DFT results

compound; symmetry; theory; result
ordered In0.75Al0.25N; P3m1; GFN1-xTB (tight binding); "G_Hill 30.12 GPa; aggregate Young's modulus Y (VRH) 80.33 GPa; elastic stiffness constant C11 123.6 GPa; elastic stiffness constant C12 59.26 GPa; elastic stiffness constant C13 55.15 GPa; elastic stiffness constant C33 137.4 GPa"
BaMg2PAs; P4mm; hybrid DFT (HSE06); calculated Eg (direct) 1.937 eV